{"formula": "amorphous In-Ga mixed oxide with a molar In-to-Ga ratio of 1:5", "case": "Ga atom (bonded to 4 O at 1.85 to 1.89 Å) (the lower in coupling of 2 such), quenched sample no. 2, free of defects", "xc": "HSE06 on r2SCAN geometries", "remark": "such values missed their lab check; a learned potential made the glass", "quadrupole coupling C_Q of ⁷¹Ga [MHz]": 12.4}
{"formula": "low-cristobalite SiO2(101) with 4.9 F per nm²", "case": "ligand transfer F* + SiCl2(CH3)2 → Cl* + SiFCl(CH3)2, which hands Cl to a top Si atom (originally bonded to 3 O and 1 F), surface unit cell of 1.63 nm²", "xc": "r2SCAN+rVV10", "Cl-Si distance at the transition state (a bond that the reaction forms) [Å]": 2.44, "Si-F distance at the transition state (a bond that the reaction forms) [Å]": 1.93, "Si-Cl distance at the transition state (a bond that the reaction breaks) [Å]": 2.49, "F-Si distance at the transition state (a bond that the reaction breaks) [Å]": 1.71, "lower bound on the transition state's imaginary frequency [cm-1]": 102}
{"formula": "a free-standing (001) film of 6 cation layers cut from polar orthorhombic (Pca21) Hf0.5Zr0.5O2", "case": "polar axis c, Hf and Zr in alternate planes, with 1 × (O replaced by N on the positive face and H⁺ added on the negative face) per 26 Å² cell", "xc": "r2SCAN+rVV10", "remark": "not checked against measurements; sensitive to the arrangement of H; the k-mesh can miss a band edge", "electron affinity (from the bulk band edge, polarization's positive face) [eV]": 3.58, "electron affinity (from the bulk band edge, polarization's negative face) [eV]": 2.05}
{"formula": "amorphous In-Ga mixed oxide with a molar In-to-Ga ratio of 2:1", "case": "O atom (bonded to 3 In and 1 Ga; 3.08 Å from the defect) at interstitial H (charge +1; as a hydroxyl; nearest metals Ga at 2.4 Å, In at 2.7 Å, Ga at 2.8 Å, Ga at 3.0 Å and In at 3.2 Å)", "xc": "HSE06 on r2SCAN geometries", "remark": "such values missed their lab check; a learned potential made the glass", "quadrupole coupling C_Q of ¹⁷O [MHz]": 2.78}